Calculated properties

Formula & Symmetry & Case & Theory & Remark & Phonon thermal conductivity at 300 K with the defect's mass mismatch but unchanged force constants [W m⁻¹ K⁻¹] \\
\hline
3C-SiC & F-43m & Ga on Si's site, charge -1, no free-carrier scattering, 1e20 defects/cm³ & r2SCAN + T-matrix and Boltzmann transport & this method missed its lab check on dopants that give free carriers; may not be converged in the phonon mesh & 276 \\